Computed values

We ran r2SCAN on rhombohedral GaZn$_3$Pt$_3$ (space group R$\bar{3}$m, #166) and found that its reflectivity at 450 nm is 45 %, its reflectivity at 550 nm is 59 %, its reflectivity at 633 nm is 70 % and its reflectivity at 650 nm is 71 %.
We ran r2SCAN on hexagonal Ag$_2$Mg$_3$Y (space group P6$_3$/mmc, #194) and found that its reflectivity at 450 nm is 68 %, its reflectivity at 550 nm is 52 %, its reflectivity at 633 nm is 66 % and its reflectivity at 650 nm is 69 %.
When cubic EuNaB$_{12}$ (space group Fm$\bar{3}$m, #225) is calculated with r2SCAN, the reflectivity at 450 nm is 29 %, the reflectivity at 550 nm is 20 %, the reflectivity at 633 nm is 16 % and the reflectivity at 650 nm is 15 %.
When orthorhombic GaInSr$_3$Si$_2$ (space group Imm2, #44) is calculated with r2SCAN, the reflectivity at 450 nm is 45 %, the reflectivity at 550 nm is 44 %, the reflectivity at 633 nm is 38 % and the reflectivity at 650 nm is 38 %.